TaTi3Si4C8 (No. 160) (pressurized to 4 GPa) was studied in r²SCAN, where its electronic DOS in a window of about ±0.4 eV centered on the Fermi energy equals 0.163 states/eV per atom.